We ran r²SCAN ΔSCF on r²SCAN+rVV10 geometries on an Al atom (in CH3Al; bonded to C, and to 3 N of the surface) of the adsorbed product of the step N-H* + N-AlMe2* → (N)2AlMe* + CH4 (earlier: AlMe3 monomer binds at N-H and loses Me as CH4) on AlN(10-10), with one NH2 on each top Al and one H on each top N (coverage 1.08 per nm²) (remark: its lab check passed, but had no case like this; the product may have lower forms) and found that its Al 2p3/2 core-level shift with respect to the substrate line is 0.14 eV, its initial-state contribution to the Al 2p3/2 core-level shift relative to the substrate peak is -0.19 eV and its Al 2p3/2 final-state shift vs. the substrate line is 0.33 eV.